Formula  Space group  Case  Functional  Λ_median of heat-carrying phonons [nm]  Median speed of heat-carrying phonons [km s⁻¹]  Median phonon lifetime (heat-carrying modes) [ps]
TiMnPtAl  F-43m  at 300 K  r2SCAN meta-GGA  90  3.1  23